Computed values

We ran optB88-vdW on monoclinic Ge2 O8 Si1 Sn1 [Pm, no. 6] (remark: doubtful: it includes the strain energy of another functional's geometry) and found that its energy of mixing from Ge3SiO8 and Sn3SiO8 in the P2/m structure is 29.76 meV/atom.

We ran optB88-vdW on Sn2GeSiO8 [P2/m] (remark: doubtful: it includes the strain energy of another functional's geometry) and found that its energy of mixing from Ge3SiO8 and Sn3SiO8 in the P2/m structure is 28.25 meV/atom.